DFT results

gaseous SI⁺, triplet, cation of: sulfur monoiodide
functional: ωB97X-D3(BJ)
S-I internuclear distance: 2.190 Å

gaseous SI2⁺, doublet, cation of: sulfur diiodide
functional: ωB97X-D3(BJ)
S–I interatomic distance (central atom to ligand): 2.289 Å
I-S-I bond angle: 108 °

gaseous SI⁻, singlet, anion of: sulfur monoiodide
functional: ωB97X-D3(BJ)
S-I internuclear distance: 2.381 Å